First-principles data

[r2SCAN with half a core hole] a-InGaZnO4, O atom (neighbours Ga at 1.87 Å (which has 4 O), Zn at 1.95 Å (4 O), Zn at 2.24 Å (5 O), In at 2.26 Å (6 O); 2.58 Å from the defect) at an O vacancy (charge +2; the missing O was bonded to 1 In, 1 Ga and 2 Zn; nearest metals Zn at 2.2 Å, Zn at 2.4 Å, Ga at 2.5 Å, In at 2.6 Å and Ga at 3.5 Å), broadened by 1 eV, energy scale aligned to the experimental peak of ZnO (remark: such values missed their lab check; a learned potential made the glass): oxygen K-edge XAS onset (0.25 Mb cross-section threshold) = 532.37 eV, centroid energy of the O K-edge absorption spectrum between 528 and 548 eV = 538.62 eV, O K-edge XAS peak position (1st of 3 peaks) = 534.1 eV, energy of the 2nd of 3 peaks in the O K-edge XANES = 539.4 eV, O K-edge photoabsorption peak location (no. 3 of 3) = 544.8 eV